double perovskite CaMnTi2O6 in P4_2mc, #105 was studied in r2SCAN+U and HSE06, where its strongest infrared line equals 185 cm-1, its strongest infrared line's intensity equals 3572 km/mol, its total infrared intensity equals 16951 km/mol and its highest polar longitudinal frequency equals 793 cm-1.